First-principles data

DFT (r2SCAN) predicts that Ca2LuRuO6 in C2/m has an E_above_hull of 26 meV/atom, a cohesive energy of 5.90 eV/atom and a ρ of 5.97 g/cc. r2SCAN+rVV10 shifted to the HSE06 gap gives C15H10BrClO2S in P-1 an index of refraction at 589 nm for light polarized 35° from the c-axis of 1.80, an index of refraction at 589 nm for light polarized 55° from the c-axis of 1.87 and an index of refraction at 589 nm along a principal axis tilted 37° from b of 2.02. DFT (r2SCAN) gives CLa3Sn in P-1, triclinic an average Bader charge of La of 1.07 e, an average Bader charge of Sn of -1.88 e and an average Bader charge of C of -1.33 e. r2SCAN+U gives K2NiO6Pd2 in C2/m, monoclinic an E_above_hull of 0.0 meV/atom and a ρ of 5.02 g/cc. r2SCAN+rVV10 gives Ba8I4PSb3 in R-3m, rhombohedral an average Bader charge of Ba of 1.35 e, an average Bader charge of Sb of -1.84 e, an average Bader charge of P of -1.93 e and an average Bader charge of I of -0.84 e. DFT (r2SCAN) predicts that SrVRuAs2 in I-4m2 has a ρλ product along the least favorable axis of 95.1 ×10⁻¹⁶ Ω m². hybrid DFT (HSE06) predicts that BaAg2MnBr8 in P-1 has a calculated direct gap Eg^dir of 1.04 eV. r2SCAN+rVV10 gives C20H14N4 in P-1, triclinic an occupation n_2p per C atom of 2.8, a VBM-referenced center of mass of the occupied C 2p partial DOS of -5.16 eV, an occupation n_1s per H atom of 0.7, a VBM-referenced center of mass of the occupied H 1s partial DOS of -6.42 eV, an occupation n_2p per N atom of 3.3 and a VBM-referenced center of mass of the occupied N 2p partial DOS of -4.66 eV. DFT (r2SCAN) predicts that BaCrLa2N4 in Cmcm, orthorhombic has an occupation n_3d per Cr atom of 4.3, a centre of gravity of the occupied Cr 3d states with respect to the Fermi energy of -3.33 eV, an occupation n_2p per N atom of 4.1 and a centre of gravity of the occupied N 2p states with respect to the Fermi energy of -2.99 eV. r2SCAN+rVV10 gives Br2FrTl in R-3m, rhombohedral an occupation n_6s per Tl atom of 2.0, a VBM-referenced center of mass of the occupied Tl 6s partial DOS of -3.31 eV, an occupation n_6p per Tl atom of 0.8, an occupation n_4p per Br atom of 5.6 and a VBM-referenced center of mass of the occupied Br 4p partial DOS of -1.21 eV. r2SCAN+rVV10 predicts that Y6ZnSb2 in P-62m has a V/N of 27.7 Å^3/atom. DFT (r2SCAN) predicts that Ga3La3Ni2 in C2/m, monoclinic has a plasma energy ħω_p of 2.21 eV, a root-mean-square Fermi velocity of 2.49 ×10⁵ m/s, an interconnect figure of merit ρλ of 27.9 ×10⁻¹⁶ Ω m², a smallest principal plasma frequency of 2.01 eV, a maximum plasma energy ħω_p of 2.33 eV and a ρλ product along the best axis of 26.1 ×10⁻¹⁶ Ω m². r2SCAN+rVV10 predicts that GeI4Sr4 in C2/m, monoclinic has an enthalpy of formation of -1.57 eV/atom. DFT (r2SCAN) gives La3Cu4Ag2 in C2/m a real permittivity ε′ at 633 nm of -11 and an imaginary part of the relative permittivity at 633 nm of 7.1. DFT (r2SCAN) gives BaHo2O5Zn in Pnma, orthorhombic an electron effective mass m* of 0.95 m_0. r2SCAN + spin-orbit coupling gives BaZn(SeO3)2 in P21/c a VB spin splitting of 0.00 meV, a valence-band spin-splitting strength αv of 0.00 eV Å, a conduction-band spin splitting of 0.00 meV and a spin-splitting strength α in the conduction band of 0.00 eV Å.